hybrid DFT (HSE06) run on Sr2NiCu (space group R3m), in the unit cell of Sr2AuCu finished: average DOS within approximately ±0.2 eV of the Fermi level = 0.659 states/eV per atom
hybrid DFT (HSE06) run on LaMgNi2Ga2 (space group P-3m1) finished: average DOS within approximately ±0.2 eV of the Fermi level = 0.453 states/eV per atom, GH = 37.80 GPa, isotropic Young's modulus in the Voigt–Reuss–Hill (VRH) scheme = 98.73 GPa, elastic stiffness c11 = 162.8 GPa, elastic stiffness c12 = 60.02 GPa, elastic stiffness c13 = 46.05 GPa
r²SCAN+rVV10 run on BaPd2Si (space group R-3m), on the lattice of BaPd2Ga finished: average DOS within approximately ±0.2 eV of the Fermi level = 0.565 states/eV per atom, mean magnitude of the group velocity on the Fermi surface = 5.857 10⁵ m/s
DFT (PBEsol) run on Mn4SSeTe2 (space group R3m), in the unit cell of Zn4SSeTe2 finished: average DOS within approximately ±0.2 eV of the Fermi level = 0.725 states/eV per atom, spin polarization near the Fermi level = -32.53 %, largest local spin magnetic moment μ_spin = 3.938 μ_B
DFT (PBEsol) run on NbAsS (space group Immm), uniaxial [001] strain of +1.5% finished: average DOS within approximately ±0.2 eV of the Fermi level = 0.737 states/eV per atom, strain energy = 1.828 meV/atom, σ_uniaxial (tensile > 0) = 2.259 GPa
optB88-vdW run on RuCo5 (space group P-62m) finished: average DOS within approximately ±0.2 eV of the Fermi level = 1.521 states/eV per atom, spin polarization near the Fermi level = 12.95 %, largest local spin magnetic moment μ_spin = 1.214 μ_B
DFT (r2SCAN) run on CaNi3ZnAl (space group P2/m), uniaxial [100] strain of -1% finished: average DOS within approximately ±0.2 eV of the Fermi level = 0.535 states/eV per atom, strain energy = 0.662 meV/atom, σ_uniaxial (tensile > 0) = -1.432 GPa
optPBE-vdW run on Hf3Se (space group Cmcm), in the unit cell of Ti3Se finished: average DOS within approximately ±0.2 eV of the Fermi level = 0.436 states/eV per atom
OFR2 run on Hf2Zr2CN3 (space group Pmm2) finished: average DOS within approximately ±0.2 eV of the Fermi level = 0.307 states/eV per atom
HSE03 run on WNb4 (space group C2/m) finished: average DOS within approximately ±0.2 eV of the Fermi level = 1.006 states/eV per atom
SOGGA11 run on CaScZn4 (space group Pmmm) finished: average DOS within approximately ±0.2 eV of the Fermi level = 0.620 states/eV per atom
WC run on rock-salt ZrN (space group Fm-3m) finished: average DOS within approximately ±0.2 eV of the Fermi level = 0.334 states/eV per atom, mean magnitude of the group velocity on the Fermi surface = 10.17 10⁵ m/s